r2SCAN predicts that cleavage along a (001) plane doped with B at Si sites in tetragonal MoSi₂ (I4/mmm) (C11b structure, B sheet of 2.44 nm⁻² or 1 per 4 primitive surface cells, uncharged cell, fracture plane between atomic layers spaced 1.33 Å, Si outermost on each face) has a rigid decohesion energy at an opening of 0.25 Å of 0.405 J/m², a rigid decohesion energy at an opening of 0.45 Å of 1.044 J/m², a rigid decohesion energy at an opening of 0.57 Å of 1.466 J/m², a rigid decohesion energy at an opening of 0.65 Å of 1.749 J/m², a rigid decohesion energy at an opening of 0.9 Å of 2.588 J/m² and a rigid decohesion energy at an opening of 1.4 Å of 3.828 J/m².
r2SCAN predicts that cleavage through a sheet of Ti on Co sites in the (111) plane of CoSi2 (Fm-3m) (fluorite-type structure, 2.05 Ti per nm² or 1 per 4 primitive cells of the plane, neutral cell, cut between atomic planes 1.53 Å apart, with Si outermost on both sides) has an unrelaxed cleavage energy at full separation of 3.259 J/m².
r2SCAN gives cleavage on the (111) plane of LiF (Fm-3m) (cut between atomic planes 1.15 Å apart, with Li outermost on one side and F on the other) (remark: may depend on the slab's thickness) an unrelaxed cleavage energy at full separation of 10.053 J/m².
r2SCAN predicts that brittle cleavage on a (100) plane containing an interstitial boron layer in cubic Cu (Fm3̄m) (boron sheet concentration 3.92/nm², equivalent to 1 in every 4 primitive planar cells, neutral supercell, split at an interlayer distance of 1.79 Å) has a rigid decohesion energy at an opening of 2.2 Å of 2.847 J/m² and an unrelaxed cleavage energy at full separation of 3.106 J/m².